Computed values

1. Al3YN4 (Cm), Br dopant on a N site, ordered alloy, Wyckoff position 2a, coordinated by 4 Al at an average distance of 2.02 Å: DFT (r2SCAN) (remark: this charge state isn't settled) Bader charge of the Br atom (defect charge 0) -0.92 e
2. alpha-quartz GeO2 (P3121), Br on O's site: DFT (r2SCAN) (remark: this charge state isn't settled) Bader charge of the Br atom (defect charge +3) 0.45 e, Bader charge of the Br atom (defect charge +1) -0.42 e, Bader charge of the Br atom (defect charge -1) -0.40 e
3. rhombohedral YOF (R-3m), Br dopant on a F site: DFT (r2SCAN) Bader charge of the Br atom (defect charge +2) 0.20 e, Bader charge of the Br atom (defect charge 0) -0.67 e